Compound & System & Method & Remark & Result \\
\hline
carbon dangling bond with three silicon back bonds near the interface between SiO$_{2}$ and the polar surfaces of 4H-SiC & 0.8 Å into the 4H-SiC from interface 2, the C face, (000-1), of 4H-SiC against SiO2, total charge +1, reaction: among the atoms of C-H + H in a bond of the channel, a step that breaks C-H and Si-H and forms C-H and C-Si & HSE06 + transition-state theory with a kT/h prefactor & one path at one site in one model; a more direct path may be much lower; the reactants have a lower arrangement; this method missed its lab check & log10(k$_{forward}$ [s⁻¹]), ZPE included, at 125 °C 5.6; log10(k$_{forward}$ [s⁻¹]), ZPE included, at 400 °C 8.8 \\
an O dangling bond (backed by one Si) near the interface of SiO2 on Si(001) & 3.8 Å into the amorphous SiO2 from interface 1, total charge 0, reaction: O-H → bare O + H on a nearby anion & HISS + transition-state theory with a kT/h prefactor & one path at one site in one model; a route with other bond changes is lower; not checked against measurements & log10(k$_{forward}$ [s⁻¹]), ZPE included, at 125 °C -20.6; log10(k$_{forward}$ [s⁻¹]), ZPE included, at 400 °C -6.7; log10 k$_{r}$ (s⁻¹, ZPE-corrected, T = 125 °C) 11.0; log10 k$_{r}$ (s⁻¹, ZPE-corrected, T = 400 °C) 12.0 \\